Simulation summary

| Compound | Symmetry | Method | Result |
|---|---|---|---|
| YCu<sub>4</sub>Ga<sub>8</sub> | I4/mmm, No. 139 | r²SCAN | energy width ΔE of the hyperbolic window 0.00 eV; mean imaginary dielectric constant ε₂ due to interband transitions at wavelengths of 800 to 2500 nm 61 |
| Mo<sub>5</sub>Mn | Cmmm, No. 65 | r²SCAN | closest Mo–Mo contact distance 2.67 Å; shortest Mo–Mn bond length 2.71 Å |
| HgTeF6 | P-31c | r²SCAN | calculated energy gap 1.94 eV |
| LaMg<sub>2</sub>Rh<sub>2</sub> | I4/mmm, No. 139 | r²SCAN | cell volume per atom 20.4 Å^3/atom |
| MgPt2Cu | I4/mmm | r²SCAN | zz component of the Mg electric-field-gradient tensor in its principal axis system -0.88 ×10²¹ V/m²; Mg-site field-gradient asymmetry parameter 0.00; modulus of the magnesium nuclear quadrupole coupling e²Qq/h 4.25 MHz; highest ν<sub>NQR</sub>(Mg) 1.27 MHz; zz component of the Cu electric-field-gradient tensor in its principal axis system -1.93 ×10²¹ V/m²; Cu-site field-gradient asymmetry parameter 0.00 |
| C<sub>5</sub>H<sub>3</sub>ClCuNS | P2<sub>1</sub>/c, No. 14 | r²SCAN+rVV10 shifted to the HSE06 gap | refractive index n (λ → ∞) 2.18; high-frequency dielectric constant 4.75; refractive index at 589 nm 2.47; static electronic birefringence 0.512; birefringence at 589 nm 0.783; E<sub>onset</sub> (direct absorption, α = 1/μm) 2.27 eV |
| CoPd<sub>2</sub>Te<sub>6</sub> | P-31m, No. 162 | r²SCAN+rVV10 | density of states at the Fermi energy 0.34 per eV per atom |
| Mg<sub>31</sub>NiO<sub>32</sub> | Pm-3m, No. 221 | r²SCAN+U | elastic stiffness C11 314 GPa; elastic stiffness C12 95.4 GPa; elastic stiffness C44 154 GPa |